First-principles data

1. Ti3Mo3Al2C4 in P3m1, trigonal: PBE DOS within ~0.4 eV of EF 0.509 states/eV per atom
2. α-GeTe in R3m, rhombohedral, (11-20)-plane biaxial strain: +1.6%, cell clamped out of plane: r²SCAN energy difference ΔE with respect to the unstrained lattice 3.030 meV/atom, mean in-plane stress σ∥ (positive = tensile) 1.206 GPa
3. FeCoO2 in P3m1, trigonal, uniaxial [0001] strain of +1.5%: vdW-DF-C09 net magnetic moment μ 1.7 μB per atom
4. K2Na2OI2 in I4/mmm, tetragonal: PBE+D3(BJ) electron effective mass 0.32 m_0